Si₀.₅Ge₀.₅(100) with Si–OH and Ge–H on every dimer, alternating sides along the dimer row, surface Si atom (bonded to O and Si, and to 2 O of the adsorbate; 1.1 Å below the adsorbate-free surface's top heavy atom) beside reacted RuO4 (split into O2Ru (on Ge and Si), O (on Si) and O (on Ge and Si)), coverage 0.82 per nm²
functional: r2SCAN ΔSCF on r2SCAN+rVV10 geometries
remark: its lab check passed, but had no case like this; one random arrangement of the alloy; other products may be lower
core-level Si 2p3/2 binding energy (from the vacuum level of the adsorbate-free surface, calibrated to one measured line): 105.67 eV
core-level Si 2p3/2 binding-energy shift (relative to the substrate's own line): 2.04 eV
initial-state part of the Si 2p3/2 shift (relative to the substrate's own line): 0.79 eV
final-state (screening) part of the Si 2p3/2 shift (relative to the substrate's own line): 1.25 eV